{"formula": "Cs₂K₃NaH₄F₂", "sg": "C2", "case": "+1.5% biaxial strain in the (001) plane", "xc": "HSE06", "computed VBM–CBM gap [eV]": 4.2}
{"formula": "zinc tin phosphide", "sg": "P4̄m2", "observed": "ZnSnP2 (chalcopyrite, I-42d): band gap 1.45 eV", "xc": "MGGAC", "computed VBM–CBM gap [eV]": 1.5}
{"formula": "Lu₄N₂O₃", "sg": "C2/m", "xc": "PBEsol", "computed VBM–CBM gap [eV]": 1.8}
{"formula": "ZrNi₂Zn₃", "sg": "P6/mmm", "xc": "HSE03", "computed VBM–CBM gap [eV]": 0.0}
{"formula": "YZnPO", "sg": "P4/nmm", "xc": "HSE06", "computed VBM–CBM gap [eV]": 2.0}
{"formula": "GaAl₂P₃", "sg": "Imm2", "xc": "HSE06@PBE", "computed VBM–CBM gap [eV]": 2.3}
{"formula": "Sc2AsSe", "sg": "C2/m", "xc": "HSE03", "computed VBM–CBM gap [eV]": 0.0}
{"formula": "La₂InAl", "sg": "P4/mmm", "xc": "HSE06", "computed VBM–CBM gap [eV]": 0.0}
{"formula": "Ta₂Ti₂GeSi", "sg": "P4mm", "case": "on the lattice of Zr2Ti2GeSi", "xc": "WC", "computed VBM–CBM gap [eV]": 0.0}
{"formula": "TaZr₂SiC₄", "sg": "P3m1", "case": "at 4.5 GPa", "xc": "LDA", "computed VBM–CBM gap [eV]": 0.0}
{"formula": "Sc₂GaAlN₄", "sg": "C2/m", "xc": "HSE06", "computed VBM–CBM gap [eV]": 2.3}
{"formula": "Cu₂CdGeSe₃Te", "sg": "Cm", "case": "+1% uniaxial strain along [010]", "xc": "GW (G0W0@r²SCAN)", "remark": "doubtful: the step to a band edge, which was taken from another method's bands, may not hold here", "computed VBM–CBM gap [eV]": 0.3}
{"formula": "copper(I) tetracyanoborate", "sg": "P4̄3m", "case": "-1.2% biaxial strain in the (111) plane", "xc": "HISS", "computed VBM–CBM gap [eV]": 5.5}
{"formula": "Ba₅Se₄Te", "sg": "Immm", "xc": "GW (G0W0@HSE06)", "computed VBM–CBM gap [eV]": 3.1}
{"formula": "zirconium ditelluride", "sg": "R3̄m", "case": "at 4.5 GPa", "xc": "HSEsol", "computed VBM–CBM gap [eV]": 0.0}
{"formula": "TiMoS4", "sg": "R3m", "case": "-0.8% uniaxial strain along [1-100]", "xc": "HSE06+D3(BJ)", "computed VBM–CBM gap [eV]": 0.0}
{"formula": "Ba₂HfZrO₆", "sg": "Fm3̄m", "case": "at 10 GPa", "xc": "r²SCAN", "computed VBM–CBM gap [eV]": 4.0}
{"formula": "InAl3PAs3", "sg": "P3m1", "xc": "HSE06", "computed VBM–CBM gap [eV]": 1.8}
{"formula": "Mg₂InBi", "sg": "P4/mmm", "xc": "HSE12s", "computed VBM–CBM gap [eV]": 0.0}
{"formula": "AgAl₄", "sg": "R3̄m", "xc": "BEEF-vdW", "computed VBM–CBM gap [eV]": 0.0}
{"formula": "Cs₂GeCl₅Br", "sg": "I4mm", "case": "-0.8% uniaxial strain along [110]", "xc": "HISS", "computed VBM–CBM gap [eV]": 3.9}
{"formula": "BaCoSiO₆", "sg": "P312", "xc": "HSE12s", "remark": "not the ground state; doubtful: the run may have ended in a false, metastable or unconverged electronic or spin state", "computed VBM–CBM gap [eV]": 0.0}
{"formula": "CsRb₃Tl₂In₂Te₄", "sg": "Pm", "xc": "PBEsol", "computed VBM–CBM gap [eV]": 1.1}
{"formula": "Al4N2PSb", "sg": "Pm", "case": "+1% uniaxial strain along [001]", "xc": "BLYP", "computed VBM–CBM gap [eV]": 0.0}